Computed values

## SrBiTaO$_6$ (space group P312)
PBE results
average volume per atom: 15.8 Å³ per atom

## GaSe:Cd (N_Cd = 10^17.5 cm⁻³, T$_{growth}$ = 600 °C, anion share = 0)
VASP (PBEsol) results
log₁₀(p/cm⁻³): 5.648
acceptor level E$_A$: 0.0635 eV
supersaturation (μ − μ$_{sat}$): -0.185 eV